DFT results

Ta₆Fe₇ [R3̄m] by DFT-r2SCAN -> formation energy from the elements -0.1 eV per atom
LiBaPO4 [P63] by DFT-HSE06 -> calculated direct band gap 6.63 eV
Y₅Mo₂O₁₂ [C2/m] by DFT-r2SCAN (remark: the magnetic order is undecided) -> net magnetic moment μ 0.1 Bohr magnetons per atom
MgInGaO4 [Imma] by DFT-r2SCAN -> G-modulus 85 GPa, Young's modulus of elasticity 220 GPa
Sc6Sb5Se [C2/m] by DFT-r2SCAN -> net magnetic moment μ 0.0 Bohr magnetons per atom
ZrCd₇ [Fm3̄m] by DFT-r2SCAN -> formation energy from the elements 0.0 eV per atom
WSi2O6 [C2/c] by r²SCAN+U -> mean atomic volume 12 Å^3/atom
MgAl₂SiN₄ [I4̄2m] by AFQMC on cohesion (against r²SCAN) -> AFQMC correction to E_coh 0.01 eV per atom